{"formula": "Au4Pd3Y", "sg": "C2/m", "case": "neutral native Y interstitial (Y_i), 32-atom supercell, referenced to the pure elements", "xc": "HSE06", "remark": "doubtful: it includes the strain energy of another functional's geometry", "energy of formation [eV]": -1.3}
{"formula": "Al6PtSr", "sg": "P4/mmm", "case": "neutral Al-site vacancy (V_Al) (5-fold site), 32-atom supercell, referenced to the pure elements", "xc": "PET-OMat-S (machine-learned potential)", "energy of formation [eV]": 1.0}
{"formula": "Y3PdZn3Si2", "sg": "P31m", "case": "neutral Zn vacancy, 27-atom cell, from the pure elements", "xc": "r2SCAN", "energy of formation [eV]": 1.6}
{"formula": "Pd7Y", "sg": "Fm-3m", "case": "neutral Y-site vacancy (V_Y), 32-atom simulation cell, Pd-rich chemical potentials", "xc": "PET-MAD-S 1.6 (machine-learned potential)", "energy of formation [eV]": 0.9}
{"formula": "ZrHfAsP", "sg": "R3m", "case": "neutral native P interstitial (P_i), 28-atom supercell, referenced to the pure elements", "xc": "PBEsol", "energy of formation [eV]": 2.8}
{"formula": "NiCo3Ge8", "sg": "C2", "case": "neutral native Ge interstitial (Ge_i), 36-atom supercell, referenced to the pure elements", "xc": "HSE06", "remark": "doubtful: it includes the strain energy of another functional's geometry", "energy of formation [eV]": 2.8}
{"formula": "Al4Ta2Zr", "sg": "I4/mmm", "case": "neutral Zr-on-Al antisite (Zr_Al), 28-atom supercell, referenced to the pure elements", "xc": "BLYP", "remark": "doubtful: it includes the strain energy of another functional's geometry", "energy of formation [eV]": 2.0}
{"formula": "GaPdY2", "sg": "P21/m", "case": "neutral Pd-site vacancy (V_Pd), 32-atom supercell, referenced to the pure elements", "xc": "SCAN+rVV10", "remark": "doubtful: it includes the strain energy of another functional's geometry", "energy of formation [eV]": 2.7}
{"formula": "Al4PSb3", "sg": "R3m", "case": "neutral Al-site vacancy (V_Al) (site 1 of 4), 32-atom supercell, referenced to the pure elements", "xc": "PBEsol", "remark": "doubtful", "energy of formation [eV]": 2.1}
{"formula": "TiV2N", "sg": "P4/nmm", "case": "neutral V-on-Ti antisite, 32-atom cell, from the pure elements", "xc": "MS-B86bl", "remark": "doubtful: it includes the strain energy of another functional's geometry", "energy of formation [eV]": 1.1}
{"formula": "In2Ga2PAs3", "sg": "Pm", "case": "neutral P-on-In antisite (site 2 of 4), 32-atom cell, from the pure elements", "xc": "PBEsol", "remark": "doubtful", "energy of formation [eV]": 1.8}
{"formula": "TiVW4N6", "sg": "Pm", "case": "neutral C interstitial, 24-atom cell, from the pure elements", "xc": "r2SCAN", "remark": "doubtful", "energy of formation [eV]": 5.5}